Calculated properties

Crystal & Symmetry & System & Method & Remark & Mean electron effective mass [m_e] & expt. \\
\hline
wurtzite AlSb & P63mc & +1% biaxial strain in the (11-20) plane, other dimensions held & GLLB-SC & - & 0.17 & unstrained AlSb (zincblende, F-43m): electron mass = 0.39 m_e \\
monoclinic As₂Se₃ (arsenic triselenide) & C2/m & [001] axis strained uniaxially by -2% & PBE+D3(BJ) & doubtful & 0.13 & unstrained As2Se3 (phase not stated): electron mass = 0.36 m_e \\
corundum-type indium oxide & - & -0.5% (10-10) biaxial strain & PBE & - & 0.14 & unstrained In2O3 (Ia-3): electron mass = 0.3 m_e (density-of-states) \\
trigonal YLuAl₂O₆ & P-3m1 & -2% (10-10) biaxial strain & PBEsol & - & 0.39 & - \\
rhombohedral LuTlPI & R3m & - & PBE+D3 & - & 0.59 & - \\
WMoS2Te2 & - & sheet, +2% biaxial strain in its plane & vdW-DF-cx & - & 0.41 & - \\
TiSi3O8 & R3m & - & PBE & doubtful: the result may have an error that comes from the set-up or the analysis & 4.41 & - \\
trigonal Al₄TeSe₂S & P3m1 & - & LDA & - & 0.47 & - \\
orthorhombic Ga₂AlB₃P₆ & Amm2 & - & PBE+D3(BJ) & - & 0.22 & - \\
tetragonal Cd₂CrMoO₈ & I-4m2 & - & PBE & doubtful & 6.23 & - \\
orthorhombic BaPbZr₂O₆ & Pmm2 & - & LDA & - & 0.66 & - \\
orthorhombic Ag₂GaAlS₄ & Aem2 & - & PBEsol & - & 0.15 & - \\
trigonal BaSr₂Hf₃O₉ & P-3m1 & - & PBE & - & 0.47 & - \\
orthorhombic ordered Sn₂.₂₅Ge₀.₇₅O₄ & C222 & - & PBEsol & doubtful & 0.45 & - \\
ZrS2 & P21/c & +1.2% biaxial strain in the (001) plane & PBEsol & - & 0.62 & - \\
orthorhombic W₃MoSe₆Te₂ & Pmm2 & [001] axis strained uniaxially by -2% & LDA & doubtful: the k-points may have missed a band edge, or a crossing of bands & 0.60 & - \\
monoclinic MgCdZn₄O₆ & P2/m & - & PBEsol & - & 0.18 & - \\
monoclinic ordered Ge₀.₂₅Si₀.₇₅O₂ & C2 & -2% (001) biaxial strain & RPBE & - & 0.78 & - \\
cubic BaTiO3 & Pm-3m & -1.2% biaxial strain in the (001) plane & PW91 & - & 0.61 & unstrained BaTiO3 (phase not stated): electron mass = 10 m_e (smallest effective mass, slightly oxygen-deficient) \\
CdSnO2 & P4mm & - & r2SCAN+rVV10 & - & 0.34 & - \\
CdMn2ZnTe4 & Pm & - & PBE & doubtful: the gap is so narrow that the bands may be inverted & 0.95 & - \\
Ga4PAs3 & Amm2 & -3% biaxial strain in the (001) plane & r2SCAN & doubtful & 0.25 & GaP0.25As0.75 (alloy, F-43m): electron mass = 0.15 m_e (5.7e+18 carriers per cm³, 300 K, n-type, reflectivity and Faraday rotation) \\
titanium dioxide-II & Pbcn & [001] axis strained uniaxially by -0.8% & PBEsol & doubtful & 1.99 & unstrained TiO2 (anatase, I41/amd): electron mass = 1 m_e (smallest effective mass, slightly oxygen-deficient) \\
orthorhombic Ba₂ZrTiO₆ & Pmm2 & - & PBE & - & 0.75 & - \\
monoclinic BaTiO₂S & Pm & [010] axis strained uniaxially by -0.8% & LDA & doubtful & 0.69 & - \\
cubic RbGaO₂ & Fd-3m & +2% (001) biaxial strain & r2SCAN & - & 0.33 & - \\
monoclinic Ta₃NbN₄O₄ & Cm & -2% (100) biaxial strain & r2SCAN & doubtful & 0.90 & - \\
MgZn2S2Se & P3m1 & - & LDA & - & 0.16 & - \\
Pb3HfZr2O9 & Cmmm & - & LAK & doubtful & 0.32 & - \\
monoclinic ordered Ga₀.₅Al₀.₅P & Cm & - & PBEsol & doubtful & 0.30 & - \\
Tl3NbSe4 & I-43m & on the lattice of Tl3VSe4 & revPBE & - & 1.19 & - \\
rhombohedral HfSiC₂ & R3m & - & PBEsol & doubtful & 0.60 & - \\